Simulation summary

one Hf atom on free-standing monolayer 1H-WSe2 with a vacancy of one W and all its six Se neighbours
functional: r2SCAN+rVV10
remark: this method missed its lab check; may not be converged; includes a lasting relaxation of the sheet; the empty opening is metastable
ΔE_TS for atom permeation, referenced to the gas-phase atom: -8.85 eV
energy at the through-sheet saddle point with respect to bulk hafnium: -2.16 eV
energy relative to an adatom on the pristine sheet at the transition state for passing through: -7.07 eV

atomic silicon (one atom) on free-standing pristine ML 1H-WSe2
functional: rev-vdW-DF2 on r2SCAN+rVV10 geometries
remark: r2SCAN+rVV10 missed the one such barrier measured; bonds of the sheet break open; new bonds form within the sheet; partly strain, at r2SCAN+rVV10's lattice constant
energy at the permeation saddle point (free-atom limit taken as zero): 0.22 eV

one Cd atom on a free-standing trigonal-prismatic (1H) MoTe2 monolayer lacking one Te atom in the upper face and the Te atom directly beneath it
functional: rev-vdW-DF2 on r2SCAN+rVV10 geometries
remark: the same calculation in r2SCAN+rVV10 missed its lab check; may not be converged
ΔE_TS for atom permeation, referenced to the gas-phase atom: 0.71 eV
energy relative to an adatom on the pristine sheet at the transition state for passing through: 0.87 eV

one H atom on free-standing monolayer H-phase WSe2 with the closest cross-face pair of Se vacancies
functional: HSE06-D3(BJ) on r2SCAN+rVV10 geometries
remark: r2SCAN+rVV10 missed the one such barrier measured; partly strain, at r2SCAN+rVV10's lattice constant
energy at the permeation saddle point (free-atom limit taken as zero): -2.09 eV
energy at the penetration saddle point, ½ H2 reference: 0.16 eV